| formula | space group | case | theory | result |
|---|---|---|---|---|
| Na3Ca2TaO6 | Fddd | (001) surface, 9.8 Å film | HSEsol | computed smallest direct gap 3.914 eV |
| Cd2HgSSe2(11-20) slab | P3m1, no. 156 | slab thickness = 4.3 Å | HISS | computed smallest direct gap 2.834 eV |
| ordered AlAs0.4Sb0.6(11-20) slab | R3m, no. 160 | slab thickness = 8.4 Å | HSE06 | computed smallest direct gap 1.779 eV |
| potassium hexafluoroantimonate (KSbF6) | Fm-3m, no. 225 | (001) slab, slab thickness = 9.0 Å | HSE06@PBE | computed smallest direct gap 7.888 eV |
| LiSnBr3(010) slab | P21/m, no. 11 | slab thickness = 4.3 Å | HISS | computed smallest direct gap 4.577 eV |
| KScSe2(11-20) slab | R-3m, no. 166 | slab thickness = 9.9 Å | r²SCAN | computed smallest direct gap 1.665 eV |
| ordered In0.5Al0.5Sb(11-20) slab | R3m, no. 160 | slab thickness = 9.0 Å | r²SCAN | computed smallest direct gap 1.300 eV |
| Cs2KRhCl6 | Fm-3m, no. 225 | - | HSE06 | computed smallest direct gap 3.448 eV; hole mass (harmonic mean over directions) 4.087 m_e |
| CdSiSb2 | - | (110) film, roughly 9 angstroms thick, using the ordered phase's crystallographic axes, outermost antimony atoms replaced by phosphorus | r²SCAN | computed smallest direct gap 0.714 eV |
| KNCO | R3m | (11-20) surface, 8.3 Å film | HISS | computed smallest direct gap 6.234 eV |
| In2Po5 | C2/m, no. 12 | sheet, thickness of 2 layers | LDA (VWN) | computed smallest direct gap 0.800 eV |
| ordered Mg0.5Hg0.5S(010) slab | Cm, no. 8 | slab thickness = 5.7 Å | HISS | computed smallest direct gap 3.609 eV |